Computed values

crystal; space group; functional; maximum magnitude of the atomic-sphere moment μ(Mn) [μ_B]
Ca1 La7 Mn8 O24; Pm-3m; HSE06; 3.36